Relaxed structures from a DFT study of Fe on Si's site at the Si core of the basal 30° Shockley partial in SiC (P63mc)

They can include metastable forms and reference structures, such as a clean host or a free molecule. Learned potentials proposed many of the starting structures, and made any amorphous part.

The defect in the dipole's cell (C448FeSi447, charge -1, net moment 5 μB), relaxed in r2SCAN:
896
Lattice="19.1785 -20.1684 -0.681 18.2296 20.1684 0.7312 0 0 12.3107" pbc="T T T"
Si 11.869 0.265 0.046
Si 20.815 -2.201 0.131
C 15.395 -0.331 0.086
C 17.272 -17.957 0.195
Si 20.835 -17.334 0.197
C 20.894 -5.354 0.238
Si 19.105 -4.729 0.227
C 19.047 -2.834 0.157
C 24.412 -2.797 0.186
Si 15.491 -2.22 0.192
Si 26.207 -2.144 0.165
C 15.554 -15.434 0.289
C 20.888 -15.443 0.25
Si 19.113 -14.81 0.262
C 19.141 -12.914 0.291
C 24.502 -12.928 0.313
Si 15.585 -12.289 0.327
Si 20.925 -12.29 0.291
C 15.593 -10.403 0.326
C 20.932 -10.399 0.301
Si 17.369 -9.773 0.302
Si 22.714 -9.763 0.32
C 17.361 -7.88 0.283
C 22.704 -7.863 0.313
Si 15.583 -7.261 0.298
Si 20.919 -7.244 0.28
C 15.561 -5.376 0.271
Si 13.782 -4.756 0.311
Si 24.473 -4.692 0.272
C 13.741 -2.863 0.275
Si 10.25 -2.319 0.337
C 13.807 -12.901 0.367
C 10.257 -10.39 0.429
C 26.288 -10.405 0.381
Si 12.037 -9.775 0.377
Si 28.071 -9.765 0.447
C 12.033 -7.892 0.357
Si 10.253 -7.286 0.418
Si 26.283 -7.209 0.386
C 10.25 -5.414 0.422
C 26.275 -5.307 0.351
C 28.065 -7.857 0.472
Si 8.479 -4.786 0.496
Si 29.902 -4.675 0.545
C 8.487 -2.907 0.536
C 31.679 -5.356 0.595
Si 8.668 0.247 0.592
C 3.222 -2.846 0.667
C 30.022 -2.823 0.7
Si 4.999 -2.222 0.651
Si 31.766 -2.194 0.711
C 5.075 -0.328 0.749
Si 3.326 0.311 0.778
Si 35.422 0.319 0.842
C 31.891 -0.292 0.851
Si 30.152 0.366 0.922
C 3.426 2.202 0.874
Si 7.051 2.787 0.938
C 8.848 2.114 0.989
C 30.214 2.266 1.046
Si 33.739 2.843 0.966
C 7.09 4.684 0.995
Si 5.303 5.338 0.964
Si 7.112 7.861 1.038
Si 10.698 5.297 1.121
Si 32.018 5.375 1.074
C 10.69 7.21 1.122
Si 28.484 2.973 1.15
C 28.492 4.832 1.169
Si 26.711 5.42 1.243
C 26.709 7.299 1.234
Si 12.473 7.854 1.205
Si 28.488 7.903 1.175
C 12.465 9.752 1.215
Si 24.927 10.398 1.229
C 24.93 12.28 1.224
Si 12.473 12.926 1.246
C 24.997 2.253 1.319
C 12.498 4.683 1.258
C 23.182 4.752 1.323
Si 16.078 5.349 1.327
Si 21.405 5.371 1.343
C 16.053 7.244 1.283
C 21.384 7.264 1.31
Si 17.829 7.875 1.304
Si 23.154 7.895 1.285
C 17.819 9.764 1.293
C 23.15 9.776 1.267
Si 14.249 10.39 1.261
Si 19.597 10.398 1.293
C 14.256 12.288 1.282
C 19.605 12.291 1.3
Si 17.828 12.914 1.309
Si 23.159 12.907 1.27
C 17.856 14.803 1.341
C 23.176 14.791 1.301
Si 16.082 15.438 1.34
Si 21.411 15.43 1.338
Si 25.079 0.349 1.433
C 14.341 2.189 1.422
C 19.706 2.215 1.428
Si 12.525 2.786 1.353
Si 17.919 2.836 1.426
Si 23.225 2.862 1.373
C 17.866 4.725 1.358
C 16.139 17.333 1.404
Si 17.924 17.962 1.419
C 23.341 -0.296 1.525
Si 19.807 0.319 1.533
C 18.006 19.858 1.498
C 18.058 -0.322 1.573
Si 14.452 0.298 1.6
C 19.933 -17.96 1.722
Si 18.167 -17.33 1.742
C 16.391 -2.847 1.731
C 21.721 -2.823 1.694
Si 18.149 -2.211 1.684
Si 23.495 -2.182 1.685
C 12.663 -0.352 1.694
C 18.217 -15.44 1.796
Si 16.446 -14.806 1.827
Si 21.792 -14.816 1.798
C 21.819 -12.917 1.828
Si 18.252 -12.291 1.835
Si 23.606 -12.294 1.849
C 18.26 -10.402 1.839
Si 20.039 -9.768 1.836
C 14.694 -7.881 1.846
C 20.029 -7.873 1.821
Si 18.248 -7.253 1.814
C 18.223 -5.365 1.778
C 23.577 -5.336 1.813
Si 16.441 -4.74 1.791
Si 21.781 -4.718 1.771
C 27.211 -2.724 1.799
Si 12.828 -2.235 1.807
C 16.472 -12.913 1.857
Si 12.925 -12.275 1.917
C 12.928 -10.397 1.908
C 23.609 -10.398 1.866
Si 14.703 -9.772 1.867
Si 25.394 -9.76 1.91
C 25.385 -7.851 1.915
Si 12.913 -7.267 1.883
Si 23.597 -7.23 1.856
C 12.894 -5.38 1.867
Si 11.114 -4.759 1.944
Si 27.193 -4.653 1.89
Si 9.365 -9.776 1.976
C 9.363 -7.899 1.963
Si 7.59 -7.277 2.023
Si 28.964 -7.219 2.029
C 7.599 -5.401 2.046
C 28.974 -5.321 2.046
C 11.067 -2.833 1.951
Si 5.839 -4.751 2.106
Si 7.666 -2.26 2.117
Si 29.074 -2.157 2.139
Si 32.584 -4.716 2.159
C 5.878 -2.857 2.164
C 32.663 -2.822 2.246
Si 2.349 -2.21 2.217
C 7.828 -0.368 2.195
Si 34.443 -2.201 2.277
C 2.422 -0.314 2.295
Si 0.668 0.317 2.319
Si 6.026 0.287 2.278
C 34.529 -0.304 2.373
Si 32.766 0.329 2.409
Si 27.639 0.549 2.354
C 6.126 2.174 2.445
Si 4.344 2.819 2.43
C 29.28 -0.284 2.465
C 32.851 2.223 2.505
C 4.395 4.712 2.487
Si 9.781 2.727 2.619
Si 31.098 2.87 2.578
C 9.792 4.644 2.625
C 31.13 4.759 2.623
Si 8.001 5.309 2.558
C 8.008 7.22 2.583
C 27.62 2.371 2.714
Si 29.372 5.419 2.699
C 29.378 7.298 2.707
Si 9.793 7.851 2.651
C 9.787 9.754 2.676
Si 11.569 10.395 2.744
Si 25.854 2.915 2.827
C 25.828 4.791 2.8
Si 13.396 5.329 2.799
Si 24.056 5.395 2.846
C 13.376 7.23 2.759
C 24.043 7.281 2.822
Si 15.155 7.866 2.81
Si 20.494 7.883 2.846
Si 25.819 7.902 2.779
C 15.145 9.757 2.807
C 20.487 9.769 2.83
C 25.816 9.777 2.76
Si 16.926 10.394 2.829
Si 22.263 10.401 2.81
C 11.57 12.299 2.77
C 16.934 12.289 2.843
C 22.269 12.29 2.812
Si 15.153 12.916 2.83
Si 20.496 12.914 2.84
C 11.607 2.135 2.896
C 22.355 2.23 2.931
Si 15.24 2.823 2.95
C 15.191 4.712 2.867
C 20.527 4.735 2.894
Si 18.746 5.36 2.89
C 18.722 7.254 2.85
C 15.183 14.806 2.864
C 20.519 14.8 2.871
Si 18.75 15.435 2.889
C 18.8 17.329 2.948
C 26.053 -0.249 2.989
Si 22.447 0.333 3.044
C 17.037 2.205 2.975
Si 20.578 2.846 2.952
C 15.403 -0.335 3.13
C 20.697 -0.312 3.091
Si 17.15 0.31 3.087
C 19.045 -2.834 3.238
Si 20.811 -2.2 3.211
C 17.274 -17.956 3.274
Si 20.836 -17.334 3.273
C 20.889 -15.443 3.327
Si 19.114 -14.81 3.339
C 15.562 -5.376 3.345
C 20.892 -5.355 3.317
Si 19.103 -4.729 3.305
Si 24.479 -4.69 3.347
C 13.741 -2.868 3.332
C 24.445 -2.788 3.254
Si 15.49 -2.223 3.257
Si 26.241 -2.122 3.265
Si 11.792 0.254 3.295
C 15.555 -15.433 3.368
C 13.808 -12.9 3.446
C 19.141 -12.914 3.369
C 24.5 -12.925 3.39
Si 15.586 -12.288 3.403
Si 20.926 -12.291 3.368
C 15.593 -10.403 3.4
C 20.931 -10.4 3.378
Si 17.369 -9.773 3.378
Si 22.714 -9.764 3.398
C 12.033 -7.892 3.434
C 17.361 -7.88 3.359
C 22.703 -7.865 3.39
Si 15.583 -7.262 3.375
Si 20.917 -7.245 3.358
C 26.281 -5.301 3.425
Si 13.783 -4.759 3.383
C 10.257 -10.389 3.507
C 26.288 -10.406 3.458
Si 12.037 -9.775 3.453
Si 28.071 -9.767 3.525
C 28.066 -7.858 3.549
Si 10.253 -7.288 3.486
Si 26.285 -7.21 3.462
C 10.248 -5.417 3.492
Si 8.477 -4.792 3.585
Si 29.891 -4.692 3.62
C 8.475 -2.918 3.646
Si 10.229 -2.317 3.598
C 31.673 -5.348 3.673
C 3.224 -2.845 3.739
C 29.938 -2.797 3.709
Si 5.001 -2.222 3.72
Si 31.752 -2.188 3.78
C 5.085 -0.327 3.793
Si 3.33 0.311 3.836
Si 8.594 0.262 3.841
C 31.865 -0.291 3.941
Si 35.425 0.32 3.921
C 3.429 2.201 3.949
Si 30.104 0.353 4.013
Si 7.037 2.802 4.023
Si 33.741 2.845 4.045
Si 5.3 5.343 4.042
C 8.813 2.138 4.085
C 30.208 2.244 4.118
C 7.083 4.694 4.074
Si 7.112 7.86 4.116
C 10.218 -0.507 4.16
Si 28.476 2.926 4.236
C 28.487 4.804 4.25
Si 10.7 5.297 4.196
Si 32.02 5.377 4.153
C 10.691 7.21 4.198
C 12.504 4.687 4.329
Si 26.714 5.413 4.321
C 26.71 7.294 4.311
Si 12.473 7.853 4.282
Si 28.488 7.905 4.253
C 12.465 9.752 4.292
C 23.151 9.776 4.344
Si 14.248 10.391 4.338
Si 24.927 10.399 4.306
C 24.93 12.281 4.3
Si 12.471 12.927 4.323
Si 23.16 12.908 4.346
C 24.998 2.26 4.392
Si 12.538 2.796 4.425
Si 23.226 2.863 4.447
C 17.864 4.724 4.436
C 23.182 4.753 4.4
Si 16.077 5.348 4.405
Si 21.406 5.371 4.42
C 16.052 7.244 4.361
C 21.385 7.264 4.387
Si 17.828 7.875 4.382
Si 23.155 7.895 4.362
C 17.819 9.764 4.37
Si 19.597 10.398 4.371
C 14.254 12.291 4.359
C 19.605 12.291 4.378
Si 17.828 12.914 4.387
C 17.857 14.803 4.419
C 23.176 14.791 4.374
Si 16.083 15.438 4.418
Si 21.412 15.43 4.413
Si 25.115 0.364 4.497
C 14.357 2.19 4.494
C 19.703 2.215 4.506
Si 17.916 2.834 4.505
C 16.146 17.333 4.486
Si 17.928 17.962 4.5
C 23.361 -0.29 4.584
Si 19.796 0.319 4.612
C 18.008 19.858 4.579
C 18.039 -0.321 4.654
Si 14.537 0.297 4.662
C 19.936 -17.961 4.8
Si 18.169 -17.331 4.821
Si 21.783 -4.718 4.846
C 16.379 -2.843 4.809
C 21.73 -2.821 4.765
Si 18.14 -2.21 4.762
Si 23.506 -2.177 4.755
C 12.847 -0.367 4.75
C 18.218 -15.44 4.874
Si 16.447 -14.806 4.906
Si 21.789 -14.812 4.876
C 16.472 -12.912 4.935
C 21.817 -12.915 4.906
Si 18.252 -12.291 4.913
Si 23.606 -12.295 4.927
C 18.259 -10.402 4.917
C 23.609 -10.399 4.944
Si 14.707 -9.778 4.945
Si 20.038 -9.769 4.914
C 14.705 -7.894 4.924
C 20.027 -7.874 4.899
Si 18.245 -7.253 4.892
Si 23.597 -7.231 4.931
C 12.927 -5.419 4.944
C 18.219 -5.365 4.855
C 23.579 -5.337 4.886
Si 16.435 -4.738 4.869
C 27.195 -2.732 4.887
Si 12.873 -2.262 4.881
Si 12.925 -12.274 4.994
C 12.929 -10.396 4.985
Si 25.394 -9.761 4.987
C 9.365 -7.891 5.041
C 25.386 -7.851 4.99
Si 12.93 -7.287 4.961
Si 11.154 -4.838 5.018
Si 27.188 -4.658 4.973
C 11.167 -3.009 5.02
Si 9.366 -9.772 5.054
Si 7.589 -7.279 5.102
Si 28.963 -7.223 5.107
C 7.591 -5.406 5.126
C 28.972 -5.323 5.123
Si 5.83 -4.757 5.184
Si 32.582 -4.721 5.237
C 5.845 -2.87 5.244
Si 7.603 -2.252 5.199
Si 29.024 -2.147 5.224
C 32.642 -2.828 5.31
Si 2.358 -2.21 5.295
Si 34.437 -2.203 5.348
C 7.616 -0.358 5.296
C 2.442 -0.314 5.372
C 34.531 -0.306 5.446
Si 0.677 0.316 5.396
Si 5.93 0.302 5.369
C 29.163 -0.26 5.524
Si 32.773 0.328 5.479
C 6.102 2.188 5.525
Si 4.334 2.831 5.51
C 32.851 2.221 5.58
Si 31.097 2.861 5.649
C 4.389 4.719 5.565
Si 8.003 5.31 5.635
Si 9.8 2.74 5.687
C 9.798 4.652 5.701
C 31.129 4.753 5.697
C 8.009 7.22 5.66
Si 9.793 7.849 5.728
C 27.591 2.371 5.786
Si 29.373 5.418 5.769
C 13.375 7.228 5.838
C 29.378 7.297 5.781
C 9.788 9.752 5.754
C 25.817 9.778 5.837
Si 11.569 10.394 5.821
C 11.569 12.299 5.848
C 10.245 -0.516 5.899
Si 25.838 2.924 5.903
C 15.19 4.712 5.948
C 25.822 4.797 5.88
Si 13.394 5.326 5.88
Si 24.053 5.398 5.924
C 18.722 7.254 5.927
C 24.043 7.283 5.899
Si 15.154 7.865 5.888
Si 20.495 7.883 5.924
Si 25.819 7.902 5.856
C 15.144 9.757 5.884
C 20.487 9.769 5.908
Si 16.925 10.394 5.907
Si 22.263 10.401 5.888
C 16.933 12.289 5.92
C 22.27 12.291 5.889
Si 15.152 12.916 5.908
Si 20.497 12.914 5.917
C 15.181 14.806 5.941
C 20.521 14.801 5.949
C 25.946 -0.287 6.046
C 11.638 2.153 5.955
C 22.359 2.229 6.007
Si 15.236 2.822 6.03
Si 20.58 2.845 6.029
C 20.528 4.735 5.971
Si 18.747 5.359 5.967
Si 18.753 15.436 5.967
C 18.806 17.33 6.027
Si 22.457 0.333 6.111
Si 27.591 0.55 6.149
C 17.035 2.205 6.057
C 15.394 -0.331 6.242
C 20.704 -0.312 6.162
Si 11.869 0.265 6.202
Si 17.145 0.31 6.185
C 19.045 -2.835 6.309
C 24.425 -2.803 6.332
Si 15.49 -2.22 6.348
Si 20.812 -2.201 6.282
Si 26.209 -2.144 6.347
C 17.273 -17.957 6.351
Si 20.835 -17.334 6.353
C 15.554 -15.434 6.445
C 20.888 -15.443 6.405
Si 19.114 -14.81 6.417
C 19.141 -12.914 6.447
Si 20.925 -12.291 6.446
C 17.361 -7.88 6.438
Si 20.917 -7.246 6.435
C 15.561 -5.376 6.426
C 20.892 -5.356 6.391
Si 19.103 -4.73 6.381
Si 24.471 -4.699 6.425
C 13.741 -2.863 6.431
C 13.807 -12.902 6.522
C 24.501 -12.929 6.468
Si 15.585 -12.289 6.482
C 15.593 -10.403 6.481
C 20.931 -10.4 6.456
C 26.287 -10.408 6.535
Si 12.037 -9.775 6.532
Si 17.369 -9.773 6.457
Si 22.713 -9.764 6.475
C 12.033 -7.892 6.512
C 22.703 -7.865 6.466
Si 15.582 -7.261 6.453
Si 26.283 -7.213 6.54
C 26.276 -5.305 6.503
Si 13.782 -4.756 6.467
Si 10.25 -2.319 6.492
C 10.257 -10.391 6.584
Si 28.07 -9.769 6.602
C 28.064 -7.862 6.626
Si 10.253 -7.286 6.573
C 10.25 -5.414 6.577
Si 8.48 -4.786 6.652
Si 29.891 -4.697 6.696
C 8.487 -2.907 6.691
C 29.934 -2.801 6.749
Si 8.668 0.247 6.747
C 31.673 -5.351 6.752
C 3.224 -2.846 6.823
Si 5 -2.222 6.807
Si 31.751 -2.197 6.854
C 5.075 -0.328 6.905
Si 3.326 0.311 6.934
C 31.881 -0.299 7
Si 35.422 0.319 6.998
C 3.427 2.202 7.03
Si 30.14 0.338 7.08
C 8.848 2.114 7.144
Si 7.051 2.787 7.093
Si 33.74 2.843 7.123
Si 5.303 5.337 7.119
C 30.204 2.242 7.188
C 7.09 4.684 7.15
Si 32.019 5.375 7.229
Si 7.112 7.859 7.193
Si 28.48 2.965 7.306
C 28.491 4.825 7.324
Si 10.698 5.297 7.277
C 10.69 7.21 7.278
Si 28.489 7.903 7.33
C 12.498 4.683 7.413
Si 26.711 5.417 7.399
C 16.053 7.244 7.438
C 26.709 7.296 7.389
Si 12.473 7.853 7.36
Si 23.155 7.895 7.441
C 12.465 9.752 7.369
C 17.819 9.764 7.448
C 23.15 9.775 7.422
Si 14.248 10.39 7.416
Si 19.597 10.398 7.448
Si 24.927 10.398 7.384
C 14.254 12.29 7.437
C 24.93 12.28 7.379
Si 12.471 12.925 7.403
Si 23.159 12.907 7.426
C 24.997 2.25 7.473
Si 12.525 2.786 7.509
Si 23.225 2.861 7.528
C 17.866 4.725 7.513
C 23.182 4.751 7.478
Si 16.078 5.349 7.483
Si 21.406 5.37 7.498
C 21.385 7.263 7.465
Si 17.829 7.875 7.459
C 19.605 12.291 7.455
Si 17.828 12.914 7.464
C 17.856 14.803 7.495
C 23.176 14.79 7.457
Si 16.082 15.438 7.496
Si 21.412 15.43 7.493
Si 25.073 0.346 7.593
C 14.341 2.189 7.577
C 19.706 2.215 7.583
Si 17.919 2.836 7.582
C 16.142 17.333 7.557
Si 17.926 17.962 7.574
C 18.058 -0.322 7.728
C 23.336 -0.299 7.676
Si 19.807 0.319 7.688
C 18.006 19.858 7.653
C 21.715 -2.825 7.84
Si 18.148 -2.211 7.839
Si 23.486 -2.187 7.832
C 12.663 -0.352 7.849
Si 14.453 0.298 7.755
C 19.933 -17.96 7.878
Si 18.167 -17.331 7.898
C 18.223 -5.366 7.933
Si 16.441 -4.74 7.946
Si 21.778 -4.72 7.923
C 16.391 -2.847 7.886
C 18.217 -15.44 7.951
Si 16.447 -14.807 7.983
Si 21.792 -14.816 7.953
C 16.472 -12.913 8.012
C 21.819 -12.918 7.983
Si 18.252 -12.291 7.991
Si 23.606 -12.295 8.004
C 18.26 -10.402 7.995
C 23.608 -10.4 8.021
Si 14.703 -9.772 8.023
Si 20.039 -9.769 7.992
C 14.694 -7.881 8.002
C 20.029 -7.873 7.976
Si 12.913 -7.267 8.039
Si 18.248 -7.253 7.97
Si 23.596 -7.233 8.009
C 12.894 -5.38 8.022
C 23.574 -5.341 7.964
C 27.195 -2.729 7.959
Si 12.828 -2.235 7.962
Si 12.925 -12.276 8.071
C 12.928 -10.397 8.063
Si 9.365 -9.776 8.131
Si 25.393 -9.763 8.064
C 9.363 -7.899 8.118
C 25.383 -7.857 8.066
Si 11.114 -4.759 8.099
Si 27.187 -4.66 8.051
C 11.067 -2.832 8.106
Si 7.59 -7.277 8.178
Si 28.962 -7.226 8.183
C 7.599 -5.401 8.201
C 28.969 -5.332 8.195
Si 5.839 -4.751 8.261
Si 32.582 -4.721 8.319
C 5.878 -2.857 8.32
Si 7.666 -2.26 8.273
Si 29.056 -2.173 8.309
C 32.65 -2.826 8.384
Si 2.349 -2.21 8.373
Si 34.436 -2.203 8.424
C 7.828 -0.368 8.351
Si 6.026 0.286 8.433
C 2.422 -0.314 8.45
C 34.525 -0.306 8.525
Si 0.668 0.317 8.474
Si 27.634 0.537 8.512
C 29.274 -0.297 8.625
Si 32.76 0.324 8.567
C 6.126 2.174 8.6
Si 4.344 2.819 8.586
C 4.395 4.712 8.643
C 32.848 2.218 8.656
Si 31.093 2.861 8.728
Si 8.001 5.309 8.714
C 8.008 7.22 8.738
Si 9.781 2.727 8.775
C 9.792 4.644 8.78
C 31.128 4.754 8.772
Si 9.793 7.85 8.806
C 9.787 9.752 8.832
C 27.619 2.362 8.868
Si 29.372 5.416 8.854
C 13.376 7.229 8.915
C 29.377 7.296 8.861
Si 25.819 7.901 8.934
C 25.816 9.776 8.915
Si 11.569 10.393 8.899
C 11.569 12.296 8.926
Si 25.853 2.912 8.984
C 15.192 4.712 9.022
C 20.527 4.735 9.049
C 25.828 4.789 8.956
Si 13.396 5.329 8.954
Si 18.747 5.359 9.045
Si 24.056 5.394 9.001
C 18.722 7.254 9.005
C 24.044 7.281 8.977
Si 15.155 7.865 8.965
Si 20.494 7.883 9.002
C 15.145 9.756 8.961
C 20.487 9.769 8.985
Si 16.926 10.393 8.984
Si 22.263 10.401 8.965
C 16.934 12.289 8.998
C 22.269 12.289 8.967
Si 15.153 12.915 8.987
Si 20.496 12.914 8.995
C 15.182 14.805 9.018
C 20.519 14.8 9.026
Si 18.75 15.435 9.044
C 26.043 -0.256 9.14
C 11.607 2.135 9.051
C 17.038 2.205 9.13
C 22.356 2.228 9.086
Si 15.24 2.823 9.105
Si 20.578 2.845 9.108
C 18.8 17.329 9.103
C 20.697 -0.313 9.246
Si 17.15 0.309 9.243
Si 22.447 0.331 9.2
C 15.403 -0.335 9.286
C 17.272 -17.957 9.428
Si 20.836 -17.334 9.428
C 19.045 -2.835 9.392
C 24.41 -2.794 9.39
Si 15.491 -2.223 9.412
Si 20.811 -2.201 9.364
Si 26.202 -2.142 9.424
C 15.554 -15.434 9.521
C 20.889 -15.443 9.483
Si 19.113 -14.811 9.494
C 19.141 -12.915 9.524
C 24.499 -12.925 9.546
Si 20.925 -12.291 9.524
C 20.931 -10.4 9.534
Si 17.369 -9.773 9.534
C 17.362 -7.88 9.514
C 22.703 -7.865 9.546
Si 15.583 -7.262 9.531
Si 20.918 -7.245 9.514
C 15.562 -5.376 9.5
C 20.893 -5.355 9.472
Si 13.783 -4.759 9.539
Si 19.103 -4.73 9.461
Si 24.473 -4.693 9.498
C 13.742 -2.867 9.487
Si 11.792 0.254 9.45
C 13.808 -12.902 9.599
Si 15.586 -12.289 9.558
C 15.593 -10.404 9.556
C 26.287 -10.406 9.614
Si 12.037 -9.775 9.608
Si 22.714 -9.764 9.554
C 12.033 -7.893 9.589
Si 10.253 -7.288 9.641
Si 26.282 -7.216 9.613
C 10.248 -5.417 9.647
C 26.271 -5.32 9.57
C 10.257 -10.389 9.662
Si 28.071 -9.767 9.681
C 28.065 -7.86 9.705
Si 8.477 -4.792 9.74
C 31.682 -5.365 9.831
Si 29.899 -4.704 9.766
C 8.475 -2.918 9.802
C 29.987 -2.856 9.76
Si 10.229 -2.317 9.753
C 3.223 -2.845 9.894
Si 5.001 -2.222 9.876
Si 31.736 -2.199 9.933
C 5.084 -0.327 9.948
Si 3.33 0.311 9.991
Si 8.594 0.262 9.997
C 31.863 -0.298 10.095
Si 35.423 0.319 10.075
C 3.429 2.201 10.104
Si 30.102 0.343 10.187
C 8.813 2.138 10.241
Si 7.037 2.802 10.178
Si 33.739 2.843 10.199
C 7.083 4.694 10.23
Si 5.3 5.342 10.198
C 10.218 -0.507 10.315
C 30.211 2.249 10.266
Si 32.019 5.374 10.305
Si 7.111 7.86 10.271
Si 28.477 2.922 10.393
C 28.487 4.803 10.404
Si 10.7 5.297 10.351
C 10.691 7.21 10.354
Si 12.473 7.853 10.438
Si 28.488 7.905 10.408
C 12.465 9.751 10.448
C 24.998 2.261 10.548
C 12.504 4.687 10.484
Si 26.713 5.413 10.477
C 16.053 7.243 10.516
C 21.384 7.264 10.542
C 26.71 7.295 10.466
Si 17.828 7.875 10.537
Si 23.154 7.895 10.517
C 17.819 9.763 10.525
C 23.15 9.776 10.499
Si 14.25 10.388 10.494
Si 19.597 10.398 10.526
Si 24.927 10.399 10.461
C 14.257 12.285 10.515
C 19.605 12.291 10.533
C 24.93 12.281 10.456
Si 12.475 12.92 10.481
Si 17.828 12.914 10.542
Si 23.16 12.908 10.501
C 23.176 14.791 10.53
C 14.358 2.19 10.649
Si 12.538 2.796 10.58
Si 23.226 2.863 10.603
C 17.865 4.724 10.592
C 23.182 4.753 10.555
Si 16.077 5.347 10.561
Si 21.406 5.371 10.575
C 17.856 14.803 10.574
Si 16.082 15.437 10.573
Si 21.411 15.43 10.568
C 16.14 17.332 10.636
C 23.361 -0.291 10.74
Si 25.117 0.364 10.653
C 19.703 2.214 10.662
Si 17.916 2.834 10.66
Si 17.924 17.962 10.653
C 18.006 19.858 10.732
C 18.04 -0.321 10.809
Si 14.537 0.297 10.817
Si 19.798 0.318 10.768
C 21.725 -2.821 10.921
Si 18.142 -2.21 10.918
Si 23.501 -2.179 10.91
C 12.848 -0.367 10.906
C 19.935 -17.961 10.955
Si 18.167 -17.332 10.975
C 18.217 -15.44 11.029
Si 21.789 -14.812 11.032
Si 18.246 -7.253 11.048
C 18.22 -5.365 11.011
C 23.579 -5.336 11.042
Si 16.436 -4.738 11.025
Si 21.783 -4.717 11.002
C 16.381 -2.843 10.965
C 27.055 -2.78 10.99
Si 12.874 -2.262 11.036
Si 16.446 -14.807 11.06
C 16.471 -12.912 11.09
C 21.817 -12.915 11.061
Si 12.925 -12.275 11.148
Si 18.252 -12.291 11.068
Si 23.606 -12.294 11.083
C 12.929 -10.396 11.14
C 18.259 -10.402 11.072
C 23.609 -10.399 11.1
Si 14.708 -9.778 11.1
Si 20.038 -9.769 11.07
Si 25.394 -9.76 11.143
C 14.705 -7.894 11.079
C 20.028 -7.873 11.055
C 25.386 -7.852 11.147
Si 12.93 -7.287 11.116
Si 23.598 -7.23 11.087
C 12.928 -5.419 11.099
Si 27.166 -4.65 11.116
Si 9.366 -9.772 11.21
C 9.365 -7.891 11.196
Si 11.154 -4.838 11.173
C 11.167 -3.009 11.175
Si 7.589 -7.279 11.257
Si 28.963 -7.214 11.263
C 7.591 -5.406 11.281
C 28.969 -5.314 11.278
Si 5.829 -4.757 11.339
Si 32.583 -4.724 11.393
C 5.845 -2.87 11.399
Si 7.603 -2.252 11.355
Fe 28.987 -2.149 11.382
C 32.644 -2.83 11.464
Si 2.356 -2.21 11.45
Si 34.432 -2.204 11.501
C 7.616 -0.358 11.451
C 2.441 -0.314 11.527
Si 5.929 0.303 11.524
C 34.531 -0.307 11.6
Si 0.676 0.316 11.551
Si 32.772 0.325 11.634
C 29.193 -0.163 11.72
C 6.102 2.188 11.68
C 32.851 2.221 11.734
Si 4.334 2.831 11.666
C 4.389 4.719 11.721
Si 9.8 2.74 11.842
Si 31.097 2.865 11.802
Si 8.003 5.31 11.791
C 8.008 7.22 11.816
C 27.586 2.385 11.945
C 9.797 4.652 11.857
C 31.129 4.757 11.85
Si 29.373 5.42 11.922
C 29.378 7.298 11.935
Si 9.793 7.85 11.884
C 9.787 9.752 11.91
C 25.819 4.802 12.035
Si 13.394 5.326 12.035
C 13.375 7.227 11.994
Si 15.154 7.864 12.044
Si 25.818 7.903 12.011
C 15.145 9.755 12.04
C 25.817 9.779 11.992
Si 11.569 10.395 11.977
Si 22.263 10.402 12.043
C 11.568 12.298 12.004
C 22.27 12.291 12.045
C 10.245 -0.516 12.055
C 11.638 2.153 12.111
Si 25.837 2.93 12.059
C 15.19 4.712 12.103
C 20.529 4.735 12.126
Si 18.747 5.359 12.122
Si 24.051 5.4 12.079
C 18.722 7.254 12.083
C 24.041 7.285 12.055
Si 20.495 7.883 12.079
C 20.487 9.769 12.063
Si 16.926 10.393 12.062
C 16.934 12.288 12.076
Si 15.154 12.915 12.064
Si 20.497 12.914 12.073
C 15.184 14.804 12.096
C 20.521 14.801 12.104
Si 18.751 15.436 12.122
C 25.951 -0.28 12.2
C 17.035 2.205 12.212
C 22.36 2.229 12.163
Si 15.236 2.822 12.185
Si 20.58 2.845 12.185
C 18.803 17.33 12.181
C 20.706 -0.312 12.319
Si 17.146 0.31 12.341
Si 22.46 0.332 12.267
Si 27.601 0.559 12.307
